First-principles data

- ScMo5 [#65], neutral vacancy on the scandium sublattice, 36-atom cell: r2SCAN mean density of states in a window of roughly ±0.4 eV centred on EF 0.728 states/eV per atom
- V2W [#194], neutral vacancy on the vanadium sublattice (site 2 of 2), 36-atom cell: PBEsol mean density of states in a window of roughly ±0.4 eV centred on EF 0.873 states/eV per atom